Calculations on copper substituting for yttrium in cubic Y2O3 (on the Y site with 6 O neighbours at a mean 2.28 Å, net spin 2 μB at charge 0 and 1 μB at charge -1, in a metastable form at charge -1) with DFT (r2SCAN) (remark: from an extrapolated curve; such barriers missed their lab check, and real ones can be far lower) yield a classical electron trapping barrier from configuration-coordinate potential energy curves, defect charge 0 before capture of 1.52 eV.
With rev-vdW-DF2//r2SCAN+rVV10, we obtain for the reaction O-H* + Si2Cl6 → O-Si(SiCl3)Cl2* + HCl (first ligand exchange; SiCl3 = trichlorosilyl) on hexagonal La2O3(0001) hydroxylated to 10.0 OH/nm² (1.20 nm² cell) (remark: not checked against measurements) a ΔE_ads before reaction (negative if bound) of -2.37 eV, an E_rxn (separated products vs. separated reactants) of -1.29 eV and a reaction energy at the most stable site found, from separated reactants to separated products of -1.90 eV.
Calculations on a wurtzite Al0.67Sc0.33N(0001) film sandwiched between two Mo(110) electrodes under short-circuit boundary conditions (8 cation planes thick, ordered alloy with zigzag chains of the rarer cation, bcc Mo strained to fit the film, abrupt single-domain model, with Nb in place of the metal of the electrode's first plane at its top interface, polarized away from the top interface, planes counted from the interface that the polarization points away from) with r2SCAN+rVV10 (remark: not checked against measurements) yield a layer-resolved out-of-plane cation–anion polar shift (cation layer 1) of 0.59 angstrom, a layer-resolved out-of-plane cation–anion polar shift (cation layer 2) of 0.52 angstrom, a layer-resolved out-of-plane cation–anion polar shift (cation layer 3) of 0.52 angstrom, a layer-resolved out-of-plane cation–anion polar shift (cation layer 4) of 0.53 angstrom, a layer-resolved out-of-plane cation–anion polar shift (cation layer 5) of 0.53 angstrom and a layer-resolved out-of-plane cation–anion polar shift (cation layer 6) of 0.53 angstrom.
Calculations on a missing phosphorus atom in zinc-blende GaP (net spin 0 μB at charge -1 and 1 μB at charge -2) with DD-r2SCAN + one-dimensional multiphonon theory with HSE06 coupling (remark: one charge is never the lowest (negative U); from an extrapolated curve; such values missed their lab check badly, and real capture can be far faster) yield a direct NMP electron capture cross section, 300 K, charge state -1 of 6.2e-17 cm².
With PBEsol on r2SCAN geometries, we obtain for one impact of a neutral 50 eV Ar atom on clean Si(100)-p(2×2) (buckled dimers) + 10.2 Cl/nm² (incident along the normal, aimed at a point 0.1 Å from the middle of the widest gap between the top atoms, on a line that passes 0.29 Å from Cl 1.1 Å below the top and 0.60 Å from Si 3.0 Å below the top, slab at 0 K) (remark: not checked against measurements; the slab is thin for this impact; not converged with the k-mesh; one trajectory, not a mean) a residual energy change ΔE (relaxed slab and departed species at rest minus unperturbed slab and free projectile) of 9.36 eV.
With DFT (r2SCAN), we obtain for an In atom (bonded to 5 O at 2.02 to 2.25 Å) in amorphous In-Zn oxide (In:Zn = 1:5) (defect-free, quenched sample 3) (remark: such values missed their lab check, which had only other elements; a learned potential made the glass) a ¹¹⁵In quadrupolar coupling constant C_Q of -183 MHz and an asymmetry parameter of the nuclear quadrupole interaction of 0.35.
With TASK on r2SCAN+rVV10 geometries, we obtain for a shorted capacitor of polar (Pca21) Hf0.5Zr0.5O2 (001) between W(110) electrodes (8 cation planes thick, ordered alloy, bcc W strained to fit the film, abrupt single-domain model, polarization counted from cubic fluorite, with Mo in place of all the outermost cations and 1 O added for each outermost cation at its top interface, polarized toward the top interface) (remark: not checked against measurements) a Δ(E_CBM − EF) at the top interface relative to the stoichiometric termination of 0.27 eV.
Calculations on transition state 3 of the Zr(OH)3-OZr(OH)3 + H2PO4⁻ reaction in water (Zr–O scission pathway, cluster model of ZrO2) (3 further explicit waters, etchant at 1 mol/L, a path on which the metal first binds the new group; at this point: Zr-O breaks) with ωB97M-V/SMD//B3LYP-D4 yield a Wiberg bond order between the central Zr and the leaving O of 0.07, an IAO charge on the central Zr atom of 1.79 e and a partial charge on the leaving oxygen from intrinsic atomic orbital analysis of -0.73 e.
With HSE06 (relaxed in HSE06), we obtain for a substitutional fluorine impurity (F_O) in amorphous InGaZnO4 prepared by melt quenching at 3 K/ps (at an O site originally bonded to Ga at 1.87 Å, Zn at 2.06 Å, In at 2.12 Å) (remark: a learned potential made the glass; not checked against measurements; one site in one model; includes a lasting rearrangement of the glass) a Fermi level, counted upwards from the conduction band minimum, at which the ion takes two electrons and parts into a neutral O vacancy and a distant ion (charge +1) of 0.47 eV.
Calculations on the elementary step Al(CH3)3I* + * → Al(CH3)2I* + CH3* on Mo(111) with harmonic transition-state theory on rev-vdW-DF2 (remark: this method missed its lab check on barriers; only an estimate, as no saddle converged; further bonds break past the saddle) yield a log10 kf(200 °C) in s⁻¹ of 12.8, a log10 kf(300 °C) in s⁻¹ of 12.7, a log10 kf(400 °C) in s⁻¹ of 12.6 and a log10 of the reverse rate constant in s⁻¹ at 300 °C, per site at unit coverages of -1.1.
Calculations on Si–Si bond oxidation by H2O2 in the presence of NH3 in water (SiHF2-SiH3 cluster model of Si) (3 further explicit waters, etchant at 1 mol/L, its parts already together, multistep oxidation) with DLPNO-CCSD(T)/CBS//B3LYP-D4 plus ωB97M-V/SMD solvation (remark: this method missed its lab check) yield a G_rel of the reactant complex (RC) at 25 °C, with the infinitely separated reactants set to zero of 29.7 kJ mol⁻¹, a free energy of TS1 (Si–O formation with H transfer) relative to the isolated reactants at 25 °C of 38.0 kJ mol⁻¹, a Gibbs free energy of the intermediate (adduct) relative to the separated reactants at 25 °C of -7.6 kJ mol⁻¹, a free energy of the second transition state (Si–O bond forming, Si–Si and O–O bonds breaking, hydrogen transfer) with respect to the isolated reactants at 25 °C of 12.4 kJ mol⁻¹ and a G(product complex) − G(separated reactants) at 25 °C of -570.7 kJ mol⁻¹.
Calculations on a single Sn adatom at a close-packed step of Au(100) with transition-state theory on PBEsol with r2SCAN+rVV10's prefactor (remark: the same calculation in r2SCAN+rVV10 missed its lab check on barriers) yield a periphery-diffusion hopping rate per path along the foot of the step at 25 °C of 310000 s⁻¹, a periphery-diffusion hopping rate per path along the foot of the step at 100 °C of 7.5e+06 s⁻¹, a periphery-diffusion hopping rate per path along the foot of the step at 250 °C of 2.9e+08 s⁻¹ and a periphery-diffusion hopping rate per path along the foot of the step at 400 °C of 2.2e+09 s⁻¹.
Calculations on a slab model of the monoclinic HfO2 (-101) surface (P21/c, free-standing, 8 cation layers) (with 4 H2O taken up on each face per 35 Å² cell) with one-shot HSE06 on r2SCAN+rVV10 orbitals and geometries (remark: not checked against measurements; some molecules are loosely bound and turn easily; sensitive to the arrangement of H; the k-mesh can miss a band edge) yield a mean ionization potential (IP) of the top and bottom surfaces of 7.70 eV and an average electron affinity (EA) of the top and bottom surfaces of 1.85 eV.
Calculations on an interface-adjacent O interstitial in the HfO2/GaN(0001) heterostructure (3.3 Å into the GaN from interface 1, the Ga face, (0001), of GaN against HfO2, bonded to 4 Ga at charge +2, bonded to 2 Ga + 1 N at charge 0) with hybrid DFT (HSE06) (remark: one site in one model; includes a wider rearrangement of the stack; the defect moves or rebonds away from this site; this method missed its lab check; includes rebonding) yield a mass-weighted structural difference between the equilibrium geometries in charge states +1 and 0 of 11.9 amu^½ Å.
With r2SCAN ΔSCF on r2SCAN+rVV10 geometries, we obtain for a Cl atom (bonded to Si, and to Ti of the surface; one of 2 alike) of intact adsorbed SiHCl3 on anatase TiO2(001) hydroxylated to 4.7 terminal OH groups/nm² (coverage 0.78 per nm²) (remark: not checked against measurements; the real surface's full reconstruction is left out) a ΔBE(Cl 2p3/2) vs. Cl bonded to Si in SiHCl3(g) of -2.00 eV, a Cl 2p3/2 CLS in the initial-state approximation, relative to Cl bonded to Si in isolated SiHCl3 molecules of -0.20 eV and a core-hole screening part of the Cl 2p3/2 CLS relative to Cl bonded to Si in an isolated SiHCl3 molecule of -1.80 eV.
Calculations on O vacancy decorated with 2 H atoms near the (001) interface of monoclinic HfO2 on amorphous SiO2 (0.2 Å into the monoclinic HfO2 from interface 1) with DFT (r2SCAN) (remark: one site in one model; one charge is only metastable; the passivant doesn't stay bonded at the defect; the defect moves or rebonds away from this site; a nearby site is lower; a lower state of another sort isn't counted; the same calculation in HSE06 missed its lab check) yield a thermodynamic transition level ε(+4/+3) referenced to the valence band maximum of monoclinic HfO2 of 4.95 eV.